{"compound": "AsGa2In4N5", "space_group": "P3m1", "method": "r²SCAN+rVV10", "average volume per atom [Å3/atom]": 16}
{"compound": "AlCu2Ta", "space_group": "P4/mmm", "method": "r²SCAN+SOC", "remark": "doubtful", "DOS near EF (about ±0.2 eV) [states/eV per atom]": 0.448}
{"compound": "ScBiO4", "space_group": "Cmmm", "system": "at 6 GPa", "method": "PBEsol", "electron effective mass m* [m₀]": 0.23}
{"compound": "monoclinic CNRb", "space_group": "Cc", "system": "at 0.5 GPa", "method": "DD-r²SCANH", "calculated minimum direct band gap [eV]": 9.889}
{"compound": "AlAsCaNi2", "space_group": "I-4m2", "method": "MACE-MPA-0 (machine-learned potential)", "Voigt–Reuss–Hill shear modulus [GPa]": 32.97, "VRH-averaged elastic modulus E [GPa]": 86.75, "c11 [GPa]": 115.2, "c12 [GPa]": 38.08, "c13 [GPa]": 70.53, "c33 [GPa]": 136.4}
{"compound": "CaBi2O6", "space_group": "P-31m", "method": "PBEsol", "electron effective mass m* [m₀]": 0.34}
{"compound": "As2Ba3OZn", "space_group": "P4/mmm", "system": "at 1 GPa", "method": "HSE06", "average volume per atom [Å3/atom]": 32}
{"compound": "PtV5", "space_group": "C2/m", "method": "PBEsol", "θD^el [K]": 423.4}
{"compound": "UAgAl", "space_group": "P63/mmc", "method": "PBEsol", "bulk modulus K [GPa]": 107}
{"compound": "S2Se2SnV", "space_group": "P-3m1", "method": "PBEsol", "remark": "doubtful: it includes the strain energy of another functional's geometry", "E_form [eV per atom]": -0.5}
{"compound": "O2Sr", "space_group": "I4/mmm", "system": "at 9 GPa", "method": "PBEsol", "remark": "doubtful", "hole eff. mass (directional harmonic avg.) [m₀]": 2.197}
{"compound": "hexagonal delafossite CuO2Y", "system": "-3% biaxial strain in the (0001) plane", "method": "HSE06", "calculated energy band gap [eV]": 4.0, "measured": "unstrained CuO2Y (phase not stated): optical gap 3.5 eV"}
{"compound": "BaCl5ILiY", "space_group": "P1", "method": "PET-OMat-S (machine-learned potential)", "Voigt–Reuss–Hill shear modulus [GPa]": 8.60, "VRH-averaged elastic modulus E [GPa]": 22.74, "Poisson's ratio (Hill)": 0.322, "longitudinal sound speed in the polycrystalline material [km s⁻¹]": 3.244, "transverse acoustic velocity vT in polycrystalline form [km s⁻¹]": 1.661, "θD^el [K]": 174.8}
{"compound": "AgIn2NaTe4", "space_group": "I-4", "method": "PET-OMat-S+D3(BJ) (machine-learned potential)", "minimum optical phonon frequency ω_min at the Γ point (imaginary modes negative) [cm-1]": 17.01}
{"compound": "GeS", "space_group": "P21/m", "method": "rev-vdW-DF2", "E_form [eV per atom]": -0.4, "measured": "GeS (orthorhombic, Pnma): formation enthalpy -69 kJ/mol"}
{"compound": "CaIrPb2", "space_group": "Cmcm", "system": "+2% biaxial strain in the (001) plane", "method": "r2SCAN", "average volume per atom [Å3/atom]": 25}
{"compound": "CrCu3La2P4", "space_group": "P-4m2", "system": "on the lattice of La2CrIr3P4", "method": "r2SCAN", "spin polarization near the Fermi level [%]": -8.70, "max. atomic spin moment ms [μ_B]": 3.820}
{"compound": "CGeSi8", "space_group": "R3m", "method": "HSE06", "minimum optical phonon frequency ω_min at the Γ point (imaginary modes negative) [cm-1]": 75.00}
{"compound": "BiCrS2", "space_group": "C2/m", "method": "HSE12s", "average volume per atom [Å3/atom]": 22}
{"compound": "CsCl-type AlRh", "method": "LAK", "average volume per atom [Å3/atom]": 14}
{"compound": "CaHfNa2Te4", "space_group": "P2/m", "system": "+2% biaxial strain in the (010) plane, other dimensions held", "method": "HSE06", "calculated energy band gap [eV]": 0.9}
{"compound": "Al4NiPtRu2", "space_group": "P4mm", "method": "PBEsol", "average volume per atom [Å3/atom]": 13}
{"compound": "CGa2GeHf4", "space_group": "P-3m1", "method": "r2SCAN", "average volume per atom [Å3/atom]": 18}
{"compound": "Cu2Ge", "space_group": "P4/nmm", "method": "r²SCAN+rVV10", "DOS near EF (about ±0.2 eV) [states/eV per atom]": 0.330}
{"compound": "Sr3IrO6", "space_group": "Fm-3m", "method": "HSE06", "max. atomic spin moment ms [μ_B]": 1.758}
{"compound": "KOsOCl4", "space_group": "C2/m", "system": "-0.8% uniaxial strain along [010]", "method": "rev-vdW-DF2", "average volume per atom [Å3/atom]": 22}
{"compound": "GeO3Zn", "space_group": "R32", "method": "r²SCAN+rVV10", "average volume per atom [Å3/atom]": 10}
{"compound": "GaNi4Pt4", "space_group": "I4/mmm", "method": "PBEsol", "c13 [GPa]": 201.2, "c33 [GPa]": 324.6, "c44 [GPa]": 128.6, "max. atomic spin moment ms [μ_B]": 0.253, "Poisson's ratio (Hill)": 0.332, "longitudinal sound speed in the polycrystalline material [km s⁻¹]": 4.843}
{"compound": "CsMnO4Rb2", "space_group": "I-4", "system": "on the lattice of CsRb2ReO4", "method": "PBEsol+SOC", "net magnetization [μB per atom]": 0.2}
{"compound": "HgPb2Te4Zn", "space_group": "P2/m", "method": "GAM", "remark": "doubtful: it includes the strain energy of another functional's geometry", "E_form [eV per atom]": 0.0}
{"compound": "ScPtCu2", "space_group": "P4/mmm", "method": "SevenNet-0 (machine-learned potential)", "remark": "doubtful: it relaxed to a cell whose proportions differ from the given one's by over 8%", "E_form [eV per atom]": -0.5}
{"compound": "ReWCr10", "space_group": "P-1", "system": "+2% biaxial strain in the (001) plane", "method": "HSE06", "calculated energy band gap [eV]": 0.0}